Computed values

RPBE gives diffusion of the pair of substitutional S and a vacancy on Al sites in bulk CsCl-type NiAl (remark: not checked against measurements; the defect's lowest form includes an antisite, and might come apart) a migration energy of 1.93 eV.
r²SCAN predicts that an O atom (bonded to 2 Ga and 2 Zn; 3.55 Å from the defect) at an O vacancy (charge 0; the missing O was bonded to 4 Zn; nearest metals Zn at 1.4 Å, Zn at 1.4 Å, Zn at 1.7 Å, Zn at 3.1 Å and Zn at 3.4 Å) in a-GaZnO (Ga:Zn = 1:2) (remark: not checked against measurements; a learned potential made the glass; with the core hole its sign may differ) has an initial-state chemical shift of the O 1s binding energy from its mean in the defect-free film of 0.01 eV and a change in the atom's initial-state O 1s binding energy on introducing the defect of -0.19 eV.
r2SCAN on r2SCAN+rVV10 geometries predicts that a surface O atom (bonded to 3 Hf; 3.3 Å below the adsorbate-free surface's top heavy atom; one of 2 alike) beside intact adsorbed Zr(NMe2)4 on HfO2(-111) (monoclinic, fluorinated, F coverage 18.3 nm⁻²) (surface concentration Γ = 0.76 nm⁻²) (remark: the surface is metastable, as it has a lower form; a bond of the surface opens) has a Bader charge on O in the ground state of -1.29 e and a Bader charge of O with the core hole (hole charge included) of -0.78 e.
r2SCAN+rVV10 gives a surface Al atom (bonded to 8 Al, and to C of the adsorbate; 0.2 Å above the adsorbate-free surface's top heavy atom) beside intact adsorbed HCOOH on pristine Al(111) (surface concentration Γ = 0.91 nm⁻²) a minimum bond distance r_min(Al–Al) of 2.76 Å, a longest Al–Al bond of 2.96 Å and an Al(surface)-C(adsorbate) bond distance of 2.09 Å.